Calculated properties

At the rev-vdW-DF2 level, the reaction CH3CH(CH2)CH2* → CH3C(CH2)CH2* + H* on Al/Ir-terminated IrAl(110) (remark: this method missed its lab check) shows an energy barrier for the surface reaction from the adsorbed initial state of 0.74 eV. According to rev-vdW-DF2, detachment of the CCHCHCHCH ring from Mo(cyclo[CCHCHCHCH])* on Mo(321), with both the ring and Mo remaining adsorbed (remark: this method missed its lab check) has an energy barrier for the surface reaction from the adsorbed initial state of 0.52 eV. At the rev-vdW-DF2 level, the reaction C2H5* → CH3CH* + H* on Ru(10-15) (remark: this method missed its lab check) shows an energy barrier for the surface reaction from the adsorbed initial state of 0.44 eV. According to r2SCAN+rVV10//rev-vdW-DF2, the reaction (Cp)* → cyclo[CCHCHCHCH]* + H* on Si-terminated CoSi2(111) precovered with 2.0 Co(Cp) per nm² (1.49 nm² cell) (remark: the same calculation in rev-vdW-DF2 missed its lab check on clean surfaces' barriers) has an energy barrier for the surface reaction from the adsorbed initial state of 0.32 eV and an Ea,rev (from separately adsorbed products) of 0.77 eV. At the r2SCAN+rVV10//rev-vdW-DF2 level, cleavage of hydrogen from surface-bound CH2CHCHC, with CHCHCHC and H both staying adsorbed, on C54-TiSi2(111) terminated by silicon (remark: the same calculation in rev-vdW-DF2 missed its lab check; the surface itself rearranges) shows an energy barrier for the surface reaction from the adsorbed initial state of 0.88 eV. According to RPBE//rev-vdW-DF2, the reaction CCH2CH2CCCH2CHC* → CCH2CH2C* + CCH2CHC* on Ir(211) has an energy barrier for the surface reaction from the adsorbed initial state of 1.69 eV. According to r2SCAN+rVV10//rev-vdW-DF2, the reaction CH2N* → HCN* + H* on Si-terminated ZrSi2(021) (axes c < a < b) (remark: the same calculation in rev-vdW-DF2 missed its lab check) has an energy barrier for the surface reaction from the adsorbed initial state of 1.14 eV. At the RPBE//rev-vdW-DF2 level, the dissociation of adsorbed HBr into adsorbed Br and H on Al-terminated Al3Ti(110) shows an energy barrier for the surface reaction from the adsorbed initial state of 0.16 eV and a transition-state energy relative to the gas-phase reactant of 0.15 eV. According to rev-vdW-DF2, the reaction MoCp(NH)* → Mo(Cp)* + NH* on Mo/N-terminated β-Mo2N(001) (remark: this method missed its lab check) has an energy barrier for the surface reaction from the adsorbed initial state of 1.06 eV. At the RPBE//rev-vdW-DF2 level, the reaction Pt(cod)* → Pt(cyclo[CH2CH2CHCHCH2CHCHCH])* + H* on Si-terminated PtSi(011) (axes b < a < c) (cod: 1,5-cyclooctadiene) shows an energy barrier for the surface reaction from the adsorbed initial state of 1.61 eV. According to RPBE//rev-vdW-DF2, the surface reaction NiHCl_ads → NiCl_ads + H_ads on NiAl(110), Al/Ni termination has an energy barrier for the surface reaction from the adsorbed initial state of 0.31 eV. According to RPBE//rev-vdW-DF2, the reaction CH3* → CH2* + H* on Al-terminated RuAl(100) precovered with 5.6 CH3 per nm² (surface cell area 1.07 nm²) (remark: the layer rearranges into a higher form than its reference, and a lower one may exist) has an energy barrier for the surface reaction from the adsorbed initial state of 1.79 eV. At the r2SCAN+rVV10//rev-vdW-DF2 level, the reaction cyclo[C(CCH3)CCHCHCH]* → cyclo[C(CCH2)CCHCHCH]* + H* on Si-terminated NiSi2(111) (remark: the same calculation in rev-vdW-DF2 missed its lab check) shows an energy barrier for the surface reaction from the adsorbed initial state of 1.22 eV. According to rev-vdW-DF2, CH2CHCHNC(ads) → CH2CHCH(ads) + CN(ads) on δ-Ni2Si(100) with Ni termination, axes b < a < c (remark: this method missed its lab check) has an energy barrier for the surface reaction from the adsorbed initial state of 1.08 eV. According to r2SCAN+rVV10//rev-vdW-DF2, the reaction CO* → C* + O* on Rh(211) precovered with 7.5 O per nm² (1.07 nm² cell) (remark: the same calculation in rev-vdW-DF2 missed its lab check on clean surfaces' barriers; the layer rearranges into a higher form than its reference, and a lower one may exist; the barrier may be too low, as DFT didn't follow the whole path; the slab's lower magnetic state isn't used) has an energy barrier for the surface reaction from the adsorbed initial state of 2.80 eV, an Ea,rev (from separately adsorbed products) of 1.42 eV, a transition-state energy relative to the gas-phase reactant of 0.93 eV and a transition-state energy relative to that on the clean surface, both referenced to the gas phase of 1.63 eV. According to rev-vdW-DF2, the reaction CH3CHO* → CH3CO* + H* on Si-terminated IrSi(011) (axes b < a < c) (remark: this method missed its lab check) has an energy barrier for the surface reaction from the adsorbed initial state of 0.55 eV and a transition-state energy relative to the gas-phase reactant of -1.12 eV.